DFT results

r2SCAN+rVV10 gives the etch step (*Ge)(*Si)(*SiH)GeF + HF(g) → (*Ge)(*Si)GeF2 + *SiH2 (HF breaking the Ge-Si dimer bond) on H-terminated Si<sub>0.5</sub>Ge<sub>0.5</sub>(100)-(2×1) with one H per dimer atom (reactive Ge (initial bond lengths to F, Si, Si, Ge of 1.77, 2.40, 2.46, 2.44 Å), scission of the 2.46 Å bond, 1.22 nm² supercell) (remark: this method missed its lab check on barriers; one random arrangement of the alloy) an energy barrier from the adsorbed reactants to the transition state of 1.61 eV, a relative TS energy (separated reactants = 0) of 1.03 eV and a ΔE‡_rev of 1.83 eV.
DD-r2SCAN predicts that a Li–Mg defect pair (Li<sub>i</sub>–Mg<sub>Si</sub>) in α-quartz SiO<sub>2</sub> in P3<sub>2</sub>21, No. 154 (lowest-energy structure taken separately for each charge) (remark: not checked against measurements) has a P<sub>min</sub> (q = -1, E<sub>F</sub> at VBM), lowest principal value of the elastic dipole tensor P<sub>ij</sub> (P > 0 for expansion) of 2.1 eV, a P<sub>2</sub> (principal elastic dipole components ordered P<sub>1</sub> ≤ P<sub>2</sub> ≤ P<sub>3</sub>, positive = expansive), q = -1, E<sub>F</sub> = E<sub>VBM</sub> of 2.1 eV and a P<sub>1</sub> in the -1 charge state for E<sub>F</sub> = E<sub>v</sub> (elastic dipole principal values ordered P<sub>1</sub> ≥ P<sub>2</sub> ≥ P<sub>3</sub>, positive for dilatation of the crystal) of 11.2 eV.
r2SCAN+rVV10 gives planar-constrained hexagonal h-GaN with 8.33% of the cations replaced by Zn and 8.33% by Ti (lattice-matched in plane to wurtzite (0001), biaxially strained by -2%, one SQS supercell (Ga<sub>40</sub>Zn<sub>4</sub>Ti<sub>4</sub>N<sub>48</sub>)) (remark: not checked against measurements) a lattice parameter a of 3.132 Å and a c-axis lattice constant of 5.152 Å.
DD-PBE0 on HSE06 geometries gives a Si–Mg defect pair (SiAl–MgAl) in corundum (Al<sub>2</sub>O<sub>3</sub>) (charge +1, spin 1/2, about C1 symmetry, nucleus: Al with 6 O at 1.85 to 1.95 Å, 1.94 Å from the atom with the most spin) a ²⁷Al C<sub>Q</sub> of 4.58 MHz and an integrated spin magnetization in the atom's Voronoi volume of -0.005 electrons.
HSE06 hybrid DFT predicts that a Zr–Zn defect pair (ZrIn–ZnIn) in c-In<sub>2</sub>O<sub>3</sub> (lowest-energy structure taken separately for each charge) (remark: its two charges lie on unlike sites or axes; not checked against measurements) has a (+/0) defect level above the top of the valence band of 0.50 eV, a rate of change with pressure of E<sub>T</sub> − E<sub>V</sub> for the (+1/0) level of -10 meV/GPa and a pressure coefficient of E<sub>C</sub> − ε(+1/0) of 47 meV/GPa.
r2SCAN on HSE06 geometries predicts that Ca on Hf's site next to interstitial Cu in monoclinic HfO2 in P21/c (charge +2, spin 1/2, about C1 symmetry, nucleus: O with 3 Hf at 2.02 to 2.11 Å, 4.91 Å from the atom with the most spin) has a nuclear quadrupole coupling constant of ¹⁷O of 0.68 MHz and an integrated spin magnetization in the atom's Voronoi volume of 0.031 electrons.
LAK on r2SCAN geometries gives an O atom (bonded to 4 Zn; 2.81 Å from the defect) at interstitial H (charge -1; as a hydroxyl; nearest metals Zn at 2.3 Å, Zn at 2.3 Å, Zn at 2.5 Å, Zn at 2.5 Å and In at 2.6 Å) in amorphous In-Zn oxide (In:Zn = 1:5) (remark: such values missed their lab check; a learned potential made the glass; it may ionize in a larger cell; metals trap two of the electrons, and in HSE06 such forms are almost never as stable as charge +1) a C_Q(¹⁷O) of -0.81 MHz.
r2SCAN ΔSCF on r2SCAN+rVV10 geometries predicts that a C atom (in C6H18HfN3; bonded to 3 H and N; one of 6 alike) of the adsorbed product of the step N-H* + Hf(NMe2)4 → N-Hf(NMe2)3* + HNMe2 on θ-TaN(0001), with a full layer of NH in the places of the next N (surface coverage 1.12 nm⁻²) (remark: not checked against measurements; an idealized termination; the program warned about the relaxation's electronic state; the slab is probably too thin, so it may be 0.4 eV off; the product may have lower forms; the hole is probably overscreened in this small cell) has a core-level C 1s binding-energy shift (relative to C bonded to 3 H and N in gaseous Hf(NMe2)4, a mean over 8 such atoms, after adding the adsorbate-free surface's work function) of -2.44 eV and a final-state (screening) part of the C 1s shift (relative to C bonded to 3 H and N in gaseous Hf(NMe2)4, a mean over 8 such atoms, after adding the adsorbate-free surface's work function) of -1.39 eV.
r2SCAN on HSE06 geometries gives a H–Y defect pair (H<sub>i</sub>–Y<sub>Zr</sub>) in m-ZrO<sub>2</sub> (charge -1, spin 1/2, about C1 symmetry, nucleus: Zr with 7 O at 2.05 to 2.29 Å, 5.7 Å from the atom with the most spin) (remark: hardly checked against measurements for such a metal; this charge is never the stable one; much of the isotropic part may be the PAW potential's error; the isotropic part is numerically unsure by about 3 MHz; the orbital term is left out, and may be large; the isotropic part lacks core polarization; in a test radical the isotropic part was over 25% off the all-electron value) an a<sub>iso</sub>(⁹¹Zr) of -5.04 MHz.
LAK + Landauer transport predicts that Cu-for-Ni substitution at the (101) twin boundary of MnP-structure NiSi (1.98 solutes per nm² of boundary) (remark: the same calculation in r2SCAN missed its lab check on pure metals' clean boundaries; a lower structure may exist; may not be converged) has a solute-induced increase in specific grain boundary resistance of -0.54 fΩ m², a RA of 1.21 fΩ m², a mean electron reflection probability of 42.8 % and an areal Landauer conductance of 0.3539 ×10¹⁵ S/m².
HSE06 hybrid DFT predicts that a vanadium interstitial neighboring substitutional Au in c-Si (charge -1, spin 3/2, about C3v symmetry, nucleus: Si with 4 Si at 2.34 to 2.36 Å, 5.97 Å from the atom with the most spin, mean of 3 alike) (remark: sensitive to the k-mesh) has an integrated spin magnetization in the atom's Voronoi volume of 0.010 electrons, a site-projected net spin of s character (PAW sphere) of 0.002 electrons and a p-orbital spin population in the atom's PAW sphere of 0.003 electrons.
HSE06 at r2SCAN's lattice predicts that a N interstitial (N<sub>i</sub>) in ZB GaAs (charge +1, Cs symmetry, local vibrational mode: the 2nd highest of 3) (remark: the structure may be metastable in r2SCAN) has a harmonic vibrational frequency (64-site supercell, single k-point) of 703 cm^-1.